ThTc in Cmcm by DFT-r2SCAN => crystal density 11.86 g/cc, energy relative to the most stable decomposition products 129 meV per atom, cohesive energy 6.13 eV/atom, DOS at the Fermi level 1.35 per eV per atom
SrH2Te2O8 in P21/c by DFT-r2SCAN => crystal density 4.95 g/cc, energy relative to the most stable decomposition products -3 meV per atom, cohesive energy 4.04 eV/atom
Ag2CdO4 in Fd-3m by DFT-r2SCAN => crystal density 6.79 g/cc, energy relative to the most stable decomposition products 216 meV per atom, cohesive energy 2.85 eV/atom, DOS at the Fermi level 0.28 per eV per atom
LuHgHf2N2 in P63/mmc by DFT-r2SCAN => crystal density 13.67 g/cc, energy relative to the most stable decomposition products 63 meV per atom, cohesive energy 5.90 eV/atom, DOS at the Fermi level 0.31 per eV per atom